Compound	System	Method	Remark	Magnetic moment of the Mn solute [μB]
manganese substituted on the Cu sublattice at the symmetric (112)[1$\bar{1}$0] tilt grain boundary in θ-CuAl$_2$	boundary loaded with 1.21 solute atoms per nm²	DFT-r2SCAN	may include another fault beside the boundary; a lower structure may exist; the functionals differ on the solute's moment	2.34